Computed values

Compound & Space group & Case & Functional & Remark & Result & observed \\
\hline
tetragonal dimanganese antimonide (Mn2Sb) & P4/nmm & - & GGA-PBEsol & not the ground state & DOS near EF (about ±0.2 eV) 0.869 states/eV per atom; spin polarisation in the vicinity of the Fermi level -29.60 %; maximum local spin moment 3.023 μB & ordered moment = 3.87 μB (Cu2Sb type, for Mn, Mn II site) \\
platinum (Pt) & - & (001)-oriented slab, around 10 angstroms thick, outermost platinum swapped out for rhodium & GGA-PBE & - & DOS near EF (about ±0.2 eV) 2.114 states/eV per atom & - \\
Ir3Rh & C2/m & (010) surface, 5.4 Å film & r²SCAN & - & DOS near EF (about ±0.2 eV) 1.794 states/eV per atom & - \\
trigonal niobium disulphide (NbS2) & P-3m1 & free-standing 2D crystal, 4 monolayers & LDA & - & DOS near EF (about ±0.2 eV) 0.552 states/eV per atom & - \\
trigonal FeCo2 & P-3m1 & - & LDA & - & DOS near EF (about ±0.2 eV) 1.084 states/eV per atom; mean Fermi speed 2.920 10⁵ m/s; spin polarisation in the vicinity of the Fermi level -62.35 %; maximum local spin moment 2.424 μB & - \\
HfNbC2 & P-6m2 & (11-20) surface, 8.0 Å film & r²SCAN & - & DOS near EF (about ±0.2 eV) 0.459 states/eV per atom & - \\
rock-salt YBi & Fm-3m & - & GGA-PBE & - & DOS near EF (about ±0.2 eV) 0.150 states/eV per atom; mean Fermi speed 7.423 10⁵ m/s & - \\
hexagonal close-packed nickel & - & - & GGA-PBE & - & DOS near EF (about ±0.2 eV) 2.056 states/eV per atom; mean Fermi speed 1.946 10⁵ m/s; spin polarisation in the vicinity of the Fermi level -83.31 %; maximum local spin moment 0.692 μB & Ni (fcc, Fm-3m): ordered moment = 0.6 μB (for Ni, 0 K, neutron diffraction) \\
Co2GeSi & C2/m & (100) surface, 17.3 Å film & GGA-PBE & - & DOS near EF (about ±0.2 eV) 0.620 states/eV per atom & - \\
CoCuAl & F-43m & (110) surface, 5.8 Å film & GGA-PBEsol & - & DOS near EF (about ±0.2 eV) 0.918 states/eV per atom; spin polarisation in the vicinity of the Fermi level -53.75 %; maximum local spin moment 1.290 μB & - \\
B2 AuMg & Pm-3m & (110) surface, 4.6 Å film & LDA (VWN) & - & DOS near EF (about ±0.2 eV) 0.524 states/eV per atom & - \\
monoclinic Fe4Ni & C2/m & (100) facet, 17.2 Å thick film & revPBE & - & DOS near EF (about ±0.2 eV) 0.936 states/eV per atom; spin polarisation in the vicinity of the Fermi level -48.35 %; maximum local spin moment 2.935 μB & - \\
palladium (Pd) & - & (001)-oriented slab, thickness ≈ 10 Å & GGA-PBE & - & DOS near EF (about ±0.2 eV) 2.179 states/eV per atom & - \\
rhombohedral TaNbCN & R3m & - & GGA-PBE & - & DOS near EF (about ±0.2 eV) 0.292 states/eV per atom; mean Fermi speed 7.681 10⁵ m/s & - \\
trigonal copper indium oxide (CuInO2) & P3m1 & - & GGA-PBEsol & - & DOS near EF (about ±0.2 eV) 0.419 states/eV per atom; mean Fermi speed 1.904 10⁵ m/s & - \\
orthorhombic MgPb & Pmma & - & GGA-PBE & doubtful & DOS near EF (about ±0.2 eV) 0.397 states/eV per atom & - \\
LiAg2Ga & Fm-3m & (110) surface, 9.0 Å film & LDA (VWN) & doubtful & DOS near EF (about ±0.2 eV) 0.276 states/eV per atom & - \\
LiZn & - & (111)-oriented slab, thickness ≈ 11 Å & LDA & - & DOS near EF (about ±0.2 eV) 0.373 states/eV per atom & - \\
MoSi2-type Hf2Cu & I4/mmm & (100) surface, 7.8 Å film & r²SCAN & - & DOS near EF (about ±0.2 eV) 0.898 states/eV per atom & - \\
rhombohedral dimolybdenum nitride (Mo2N) & R-3m & (11-20) facet, 4.4 Å thick film & GGA-PBE & - & DOS near EF (about ±0.2 eV) 0.790 states/eV per atom & - \\
CaBeZnGe2 & P4/nmm & (100) surface, 4.0 Å film & GGA-PBE & - & DOS near EF (about ±0.2 eV) 0.446 states/eV per atom & - \\
rocksalt scandium monoantimonide & - & (001) facet, 8.8 Å thick film & GGA-PBE & - & DOS near EF (about ±0.2 eV) 0.167 states/eV per atom & - \\
orthorhombic TiPtSi2 & Pmc2_1 & (010) facet, 14.0 Å thick film & GGA-PBE & - & DOS near EF (about ±0.2 eV) 0.612 states/eV per atom & - \\
Li2VMoO4 & C2/m & (010) surface, 6.9 Å film & GGA-PBEsol & - & DOS near EF (about ±0.2 eV) 0.250 states/eV per atom; spin polarisation in the vicinity of the Fermi level 17.83 %; maximum local spin moment 0.555 μB & - \\